First-principles data

Crystal  Space group  Case  Functional  Electron work function [eV]
CaGa2P2  P63/mmc  (11-20) surface, 5.8 Å film  DFT-PBE  4.24